DFT results

CuAlSeS (Pmm2) (temperature: 300, carriers: holes, doping: 19) was studied in DFT (r2SCAN), where its high-frequency dielectric constant used as input to AMSET equals 6.4, its DC dielectric constant specified in the AMSET settings equals 8.5, its effective polar phonon energy equals 43 meV and its P-wave modulus M as provided to AMSET equals 126 GPa.